[RPBE on rescaled r2SCAN geometries] Al [Fm-3m, no. 225], (111) cleavage through a layer of substitutional Sc on Al sites, Sc coverage 3.63 atoms nm⁻² or 1 per 4 primitive 1×1 cells, no net cell charge, cleavage through a 2.30 Å interlayer gap (remark: the same calculation in r2SCAN missed its lab check): relaxed ΔW_sep per Sc atom (bulk-to-surface E_seg, negative if embrittling) = 0.11 eV, relative change in relaxed work of separation with respect to the pure crystal = 3.9 %